[DFT (r2SCAN)] (010)-oriented Ga4NdNi surface (space group Cmcm): Ead of H using r²SCAN = -0.26 eV
[DFT (r2SCAN)] (10-10)-oriented BaFe4O7 surface (space group P63/m): Ead of H using r²SCAN = 0.78 eV
[DFT (r2SCAN)] CuIrO4 (space group Cmmm), (010) surface: Ead of H using r²SCAN = -1.88 eV, Ead of S using r²SCAN = 0.20 eV, r²SCAN adsorption energy difference ΔE_H* − ΔE_S* = -2.08 eV
[DFT (r2SCAN)] (100)-oriented lanthanum monobismuthide surface (space group Fm-3m): Ead of H using r²SCAN = 0.73 eV
[DFT (r2SCAN)] (10-10)-oriented S4Ta3 surface (space group P63/m): Ead of H using r²SCAN = -1.32 eV
[DFT (r2SCAN)] (0001)-oriented NiTe2V surface (space group P-3m1), slab: large: Ead of H using r²SCAN = -0.36 eV
[DFT (r2SCAN)] U (space group Cmcm), (110) surface: Ead of H using r²SCAN = -0.59 eV, Ead of S using r²SCAN = -2.965 eV, r²SCAN adsorption energy difference ΔE_H* − ΔE_S* = 2.38 eV
[DFT (r2SCAN)] (102)-oriented AgCu2PTe4 surface (space group I-42m): Ead of H using r²SCAN = -0.39 eV, Ead of Cl using r²SCAN = -0.38 eV, r²SCAN adsorption energy difference ΔE_H* − ΔE_Cl* = -0.01 eV
[DFT (r2SCAN)] (0001)-oriented ordered Hf0.5Ti1.5C surface (space group P-3m1): Ead of H using r²SCAN = -1.51 eV
[DFT (r2SCAN)] (001)-oriented NaSe5Th4 surface (space group I4/mmm): Ead of H using r²SCAN = -0.28 eV, E_ads of CO (r2SCAN) = -1.48 eV, E_ads(H) − E_ads(CO) (r²SCAN) = 1.20 eV
[DFT (r2SCAN)] (0001)-oriented Fe3Ge2Sn surface (space group P6/mmm): Ead of H using r²SCAN = -0.76 eV, Ead of O using r²SCAN = -0.23 eV, r²SCAN adsorption energy difference ΔE_H* − ΔE_O* = -0.53 eV
[DFT (r2SCAN)] (100)-oriented CuNi2O4 surface (space group Fd-3m): Ead of H using r²SCAN = -1.36 eV, E_ads of CH3 (r2SCAN) = -0.05 eV, E_ads(H) − E_ads(CH3) (r²SCAN) = -1.30 eV
[DFT (r2SCAN)] (130)-oriented C2Cr2V surface (space group Cmcm): Ead of H using r²SCAN = -0.61 eV, Ead of N using r²SCAN = -0.68 eV, r²SCAN adsorption energy difference ΔE_H* − ΔE_N* = 0.074 eV
[DFT (r2SCAN)] Mo (space group Im-3m), (110) surface: Ead of H using r²SCAN = -0.79 eV, E_ads of OH (r2SCAN) = -1.396 eV, E_ads(H) − E_ads(OH) (r²SCAN) = 0.60 eV
[DFT (r2SCAN)] (10-10)-oriented Se4Ta3 surface (space group P63/m): Ead of H using r²SCAN = -1.22 eV
[DFT (r2SCAN)] Ta2CN (space group P4/mmm): Ead of H using r²SCAN = -0.512 eV